[DFT (r2SCAN)] CuNi₄Co₃ (#99): density of states within about 0.4 eV of the Fermi level = 0.918 states/eV per atom, spin polarisation near the Fermi level = -68.46 %, largest spin moment on one atom = 1.978 μB